Calculated properties

Task: estimate the HSE06+D3(BJ) result for the S_O defect near the amorphous HfO2/1L WS2 interface (0.7 Å into the amorphous HfO2 from interface 1, at a site bonded to 2 Hf, Fermi level at the VBM of monolayer WS2, against orthorhombic S8 and O2 molecules) (remark: one site in one model; not checked against measurements).
Answer: formation energy, charge state +1 2.07 eV and formation energy, charge state 0 2.40 eV

Task: estimate the r2SCAN molecular dynamics result for the recoil ejection of HfCl4 from the surface of amorphous HfO2 with 2 Cl substituted for each O at 5.0 per nm², from the bare surface (outward-normal kick to the whole HfCl4 group incl. shared ligands, 1 Hf-O, 1 Hf-Cl and 1 Cl-Hf bonds to the surface, Hf 1.94 Å below the highest atom, 1.19 nm² cell, 0 K, one trajectory, 2.581 eV recoil) (remark: may be off, as the trajectory didn't conserve energy well; a learned potential made the glass).
Answer: backward pull on the HfCl4 unit 44.04 fs into the trajectory 2.17 eV/Å, backward pull on the HfCl4 unit 104.04 fs into the trajectory 0.26 eV/Å, backward pull on the HfCl4 unit 170.04 fs into the trajectory 0.92 eV/Å, backward pull on the HfCl4 unit 254.04 fs into the trajectory 0.29 eV/Å, backward pull on the HfCl4 unit 353.03 fs into the trajectory 0.10 eV/Å and backward pull on the HfCl4 unit 458.03 fs into the trajectory 0.11 eV/Å